DFT results

GaBi in Pm-3m; r2SCAN; calculated density: 9.103 g cm⁻³; mean distance to the closest neighbouring atom: 3.208 Å; lattice parameter a: 3.705 Å; average nearest-neighbor distance at the 8-coordinate Ga site: 3.208 Å
Sc5In3 in Cmmm; PBEsol; calculated density: 5.333 g cm⁻³; mean distance to the closest neighbouring atom: 2.999 Å; lattice parameter a: 6.971 Å; cell length b: 10.14 Å; lattice constant c: 5.014 Å; average nearest-neighbor distance at the 12-coordinate Sc site: 3.212 Å
HgTiPt$_{6}$ in P4/mmm, #123; r2SCAN; calculated density: 18.68 g cm⁻³; mean distance to the closest neighbouring atom: 2.750 Å; lattice parameter a: 3.975 Å; lattice constant c: 7.982 Å; average nearest-neighbor distance at the 12-coordinate Hg site: 2.874 Å
Sr$_{4}$Sb$_{2}$Se in I4/mmm, #139; r2SCAN; calculated density: 4.074 g cm⁻³; mean distance to the closest neighbouring atom: 3.032 Å; lattice parameter a: 5.622 Å; lattice constant c: 17.36 Å; average nearest-neighbor distance at the 5-coordinate Se site: 2.876 Å
arsenic dioxide in C2/c, #15; PBEsol; calculated density: 5.633 g cm⁻³; mean distance to the closest neighbouring atom: 1.857 Å; lattice parameter a: 11.34 Å; cell length b: 4.510 Å; lattice constant c: 5.064 Å; conventional unit-cell parameter β: 103.2 degrees
TiAlCu$_{3}$ in R3m, #160, R3m order with 50% unlike pairs; r2SCAN; calculated density: 6.548 g cm⁻³; mean distance to the closest neighbouring atom: 2.460 Å; lattice parameter a: 4.137 Å; lattice constant c: 27.26 Å
CrBrI$_{2}$ in Amm2, #38; r2SCAN+rVV10 (remark: not the ground state); calculated density: 4.795 g cm⁻³; mean distance to the closest neighbouring atom: 2.624 Å; lattice parameter a: 6.483 Å; cell length b: 11.87 Å; lattice constant c: 6.945 Å; shortest Cr nearest-neighbor distance: 2.525 Å
BaCa$_{5}$O$_{6}$ in C2/m, #12; HSE06; calculated density: 3.971 g cm⁻³; mean distance to the closest neighbouring atom: 2.365 Å; lattice parameter a: 6.063 Å; cell length b: 10.51 Å; lattice constant c: 6.040 Å; conventional unit-cell parameter β: 109.6 degrees
KHgPS$_{4}$ in I$\bar{4}$, #82; HSE06; calculated density: 3.114 g cm⁻³; mean distance to the closest neighbouring atom: 2.265 Å; lattice parameter a: 6.843 Å; lattice constant c: 9.085 Å; average nearest-neighbor distance at the 4-coordinate K site: 3.058 Å
CoNiGa2 in P4mm; r2SCAN; calculated density: 9.102 g cm⁻³; mean distance to the closest neighbouring atom: 2.476 Å; lattice parameter a: 2.794 Å; lattice constant c: 18.02 Å
Ba$_{4}$Co in Pm$\bar{3}$m, #221; r2SCAN; calculated density: 4.201 g cm⁻³; mean distance to the closest neighbouring atom: 3.367 Å; lattice parameter a: 6.218 Å; average nearest-neighbor distance at the 6-coordinate Co site: 3.109 Å
Ba2TaGeO6 in P4/mmm; r2SCAN; calculated density: 7.598 g cm⁻³; mean distance to the closest neighbouring atom: 2.165 Å; lattice parameter a: 4.047 Å; lattice constant c: 8.329 Å; average nearest-neighbor distance at the 6-coordinate Ge site: 2.081 Å
Hg2Ge2TeSe in P21/m; PBEsol; calculated density: 8.381 g cm⁻³; mean distance to the closest neighbouring atom: 2.717 Å; lattice parameter a: 6.677 Å; cell length b: 5.801 Å; lattice constant c: 8.089 Å; conventional unit-cell parameter β: 107.7 degrees
HfOI$_{2}$ in R3m, #160; rev-vdW-DF2; calculated density: 7.837 g cm⁻³; mean distance to the closest neighbouring atom: 2.619 Å; lattice parameter a: 3.703 Å; lattice constant c: 24.00 Å; average nearest-neighbor distance at the 3-coordinate Hf site: 2.138 Å
Zr$_{3}$TaC$_{4}$ in Pm$\bar{3}$m, #221; r2SCAN; calculated density: 8.344 g cm⁻³; mean distance to the closest neighbouring atom: 2.321 Å; lattice parameter a: 4.642 Å; average nearest-neighbor distance at the 6-coordinate Zr site: 2.321 Å
Ti$_{4}$Nb$_{4}$W$_{4}$CoCu$_{3}$ in P$\bar{4}$3m, #215; r2SCAN; calculated density: 10.35 g cm⁻³; mean distance to the closest neighbouring atom: 2.711 Å; lattice parameter a: 6.287 Å; average nearest-neighbor distance at the 8-coordinate W site: 2.722 Å
Co6HfTiNbSi6 in Fmm2; r2SCAN; calculated density: 7.315 g cm⁻³; mean distance to the closest neighbouring atom: 2.324 Å; lattice parameter a: 5.151 Å; cell length b: 9.599 Å; lattice constant c: 15.45 Å; average nearest-neighbor distance at the 16-coordinate Nb site: 2.913 Å
Zn$_{2}$AlPN$_{4}$ in I$\bar{4}$, #82; PBEsol; calculated density: 4.908 g cm⁻³; mean distance to the closest neighbouring atom: 1.780 Å; lattice parameter a: 4.429 Å; lattice constant c: 8.443 Å; average nearest-neighbor distance at the 4-coordinate Al site: 1.875 Å
InSc$_{2}$CSn in P4/mmm, #123; r2SCAN; calculated density: 5.837 g cm⁻³; mean distance to the closest neighbouring atom: 2.470 Å; lattice parameter a: 4.585 Å; lattice constant c: 4.539 Å; average nearest-neighbor distance at the 2-coordinate In site: 2.270 Å
Y$_{4}$Ag$_{3}$In in P4/mmm, #123; r2SCAN; calculated density: 6.716 g cm⁻³; mean distance to the closest neighbouring atom: 3.156 Å; lattice parameter a: 3.624 Å; lattice constant c: 14.95 Å; average nearest-neighbor distance at the 8-coordinate In site: 3.262 Å
MoSTe in P3m1, #156; r2SCAN+rVV10; calculated density: 6.547 g cm⁻³; mean distance to the closest neighbouring atom: 2.525 Å; lattice parameter a: 3.337 Å; lattice constant c: 20.17 Å; average nearest-neighbor distance at the 3-coordinate Mo site: 2.404 Å
IrRh$_{6}$Cd in P4/mmm, #123; r2SCAN; calculated density: 13.30 g cm⁻³; mean distance to the closest neighbouring atom: 2.681 Å; lattice parameter a: 3.848 Å; lattice constant c: 7.771 Å; average nearest-neighbor distance at the 12-coordinate Cd site: 2.776 Å
Eu$_{3}$Mg$_{4}$Y in P4/mmm, #123; PBEsol; calculated density: 4.537 g cm⁻³; mean distance to the closest neighbouring atom: 3.350 Å; lattice parameter a: 3.888 Å; lattice constant c: 15.55 Å; average nearest-neighbor distance at the 14-coordinate Eu site: 3.615 Å
CdZn4O5 in Immm; r2SCAN; calculated density: 7.171 g cm⁻³; mean distance to the closest neighbouring atom: 2.118 Å; lattice parameter a: 3.065 Å; cell length b: 4.435 Å; lattice constant c: 15.47 Å; average nearest-neighbor distance at the 6-coordinate Cd site: 2.287 Å
GaAlBi$_{2}$ in Cm, #8; PBEsol; calculated density: 6.700 g cm⁻³; mean distance to the closest neighbouring atom: 2.743 Å
Cu$_{3}$HgTe$_{4}$ in P$\bar{4}$3m, #215; r2SCAN; calculated density: 7.648 g cm⁻³; mean distance to the closest neighbouring atom: 2.662 Å; lattice parameter a: 5.807 Å; average nearest-neighbor distance at the 10-coordinate Hg site: 2.875 Å
HfSn$_{3}$S$_{6}$Te$_{2}$ in P3m1, #156; r2SCAN+D3(BJ); calculated density: 5.466 g cm⁻³; mean distance to the closest neighbouring atom: 2.629 Å; lattice parameter a: 3.739 Å; lattice constant c: 24.64 Å; average nearest-neighbor distance at the 3-coordinate Hf site: 2.520 Å
zinc-blende MnN in F-43m; PBEsol; calculated density: 6.153 g cm⁻³; mean distance to the closest neighbouring atom: 1.821 Å; lattice parameter a: 4.206 Å; average nearest-neighbor distance at the 4-coordinate Mn site: 1.821 Å
CuAgGa2Se4 in P1; r2SCAN; calculated density: 5.524 g cm⁻³; mean distance to the closest neighbouring atom: 2.405 Å; lattice parameter a: 6.992 Å; cell length b: 7.030 Å; lattice constant c: 8.139 Å
In$_{3}$Al$_{2}$BAs$_{6}$ in P3m1, #156; r2SCAN; calculated density: 4.919 g cm⁻³; mean distance to the closest neighbouring atom: 2.425 Å; lattice parameter a: 4.076 Å; lattice constant c: 20.14 Å; average distance from the As site to the atoms in its nearest-neighbour shell: 2.498 Å
RbKNaAs in P6$_{3}$mc, #186; PBEsol; calculated density: 2.755 g cm⁻³; mean distance to the closest neighbouring atom: 3.309 Å; lattice parameter a: 5.348 Å; lattice constant c: 10.82 Å; average nearest-neighbor distance at the 3-coordinate As site: 3.088 Å
TaRu$_{4}$Al$_{3}$ in P4/mmm, #123; r2SCAN; calculated density: 9.955 g cm⁻³; mean distance to the closest neighbouring atom: 2.613 Å; lattice parameter a: 4.288 Å; lattice constant c: 6.043 Å; average nearest-neighbor distance at the 8-coordinate Ta site: 2.642 Å